B4PAs2Sb (R3m, No. 160) by HLE17 → average electron effective mass 0.34 m0
KF3 (R-3m) by WC (remark: doubtful) → average electron effective mass 2.96 m0
Li2KCsS2 (P4mm, No. 99) by PBEsol → average electron effective mass 0.35 m0
Cs5H4F (R-3m, No. 166) by OFR2 (remark: doubtful) → average electron effective mass 0.59 m0
MgP2O6 (C2/m, No. 12) by PBEsol → average electron effective mass 0.47 m0
PtHfSi (F-43m, No. 216) by SCAN → average electron effective mass 1.09 m0
Mg2RbCsCl6 (Fm-3m, No. 225) by rev-vdW-DF2 → average electron effective mass 0.35 m0
Ca2H2BrI (P4mm) by r2SCAN → average electron effective mass 0.65 m0